Computed values

| Compound | Space group | System | Method | P-wave modulus M as provided to AMSET [GPa] |
|---|---|---|---|---|
| tetragonal CaMgSn2Te4 | P4mm | temperature: 300, bands: hse06, carriers: holes, doping: 19 | strained cells' stresses (r2SCAN+rVV10) | 81 |
| orthorhombic CsGaP2 | Cmme | - | strained cells' stresses (r2SCAN) | 52 |
| monoclinic W3Te4Se2 | C2/c | temperature: 900, bands: hse06, carriers: electrons, doping: 19 | strained cells' stresses (r2SCAN+rVV10) | 84 |
| tetragonal Hg2SiTe4 | I-4 | temperature: 600, bands: hse06, carriers: electrons, doping: 19 | strained cells' stresses (r2SCAN+rVV10) | 56 |
| tetragonal NaHgCdInTe4 | I-4 | temperature: 600, bands: hse06, carriers: holes, doping: 19 | strained cells' stresses (r2SCAN) | 44 |
| tetragonal BaCu2O2 | I41/amd | temperature: 900, bands: hse06, carriers: electrons, doping: 19 | strained cells' stresses (r2SCAN+U) | 107 |
| CsBaBiUO7 | Imma | temperature: 900, bands: hse06, carriers: electrons, doping: 19 | strained cells' stresses (r2SCAN) | 165 |
| β-Ga2O3 | C2/m | - | strained cells' stresses (r2SCAN) | 288 |